DFT results

TaRuSi (Cmcm), on the lattice of TaCoSi
functional: HSE06
N(E) within ~0.2 eV of EF: 0.604 states/eV per atom

Al2Ir (C2/m), on the lattice of Al2Cu
functional: AM05
N(E) within ~0.2 eV of EF: 0.378 states/eV per atom

Ba2AlAu (P3m1), on the lattice of Ba2MgAu
functional: WC
N(E) within ~0.2 eV of EF: 1.050 states/eV per atom
Fermi velocity averaged over the Fermi surface: 2.768 10⁵ m/s

YZnAs (P-6m2)
functional: r2SCAN
N(E) within ~0.2 eV of EF: 0.143 states/eV per atom
unscreened plasma frequency along c: 2.347 eV
bulk resistivity × MFP, directional mean: 59.38 10⁻¹⁶ Ω m²
(ρλ)_ab: 66.92 10⁻¹⁶ Ω m²
c-axis resistivity scaling figure of merit (ρ0λ): 48.47 10⁻¹⁶ Ω m²
Fermi velocity averaged over the Fermi surface: 5.134 10⁵ m/s

AlCoRuNi (#47)
functional: r2SCAN
N(E) within ~0.2 eV of EF: 0.493 states/eV per atom
Fermi velocity averaged over the Fermi surface: 3.660 10⁵ m/s
spin polarisation near the Fermi level: -39.15 %
largest local spin magnetic moment μ_spin: 2.191 μB

ZrNb2C2 (R-3m)
functional: LDA
N(E) within ~0.2 eV of EF: 0.302 states/eV per atom

Zr4PdZn (#123)
functional: r2SCAN
N(E) within ~0.2 eV of EF: 0.661 states/eV per atom

purple plague (AuAl2) (#225), -1.5% biaxial strain in the (111) plane
functional: HSE06
N(E) within ~0.2 eV of EF: 0.263 states/eV per atom
Fermi velocity averaged over the Fermi surface: 12.09 10⁵ m/s
strain energy Es: 3.322 meV atom⁻¹
avg. in-plane stress (+ = tension): -2.236 GPa

PtNi3Al4 (#229)
functional: PBEsol
N(E) within ~0.2 eV of EF: 0.397 states/eV per atom

FeRh4Ge3 (#123), on the lattice of FeCo4Ge3
functional: HSEsol
N(E) within ~0.2 eV of EF: 0.375 states/eV per atom
spin polarisation near the Fermi level: -8.85 %
largest local spin magnetic moment μ_spin: 3.317 μB

InSnSb (#186), -2.4% uniaxial strain along [0001]
functional: PBEsol
remark: doubtful
N(E) within ~0.2 eV of EF: 0.402 states/eV per atom

Cu2GeS3 (Imm2), -1.2% uniaxial strain along [001]
functional: r²SCAN+rVV10
N(E) within ~0.2 eV of EF: 0.065 states/eV per atom
strain energy Es: 0.457 meV atom⁻¹
longitudinal stress in uniaxial tension (+) or compression (−): -0.668 GPa